According to HSE06 on r2SCAN geometries, an O atom (bonded to 2 In and 1 Ga; 3.54 Å from the defect) at interstitial H (charge +1; as a hydroxyl; nearest metals Zn at 2.5 Å, In at 2.7 Å, Ga at 3.2 Å, Ga at 3.4 Å and Zn at 3.5 Å) in amorphous InGaZnO4 of low density (5.24 g/cm³) (remark: such values missed their lab check; a learned potential made the glass) has an oxygen-17 quadrupolar coupling C_Q of 4.28 MHz.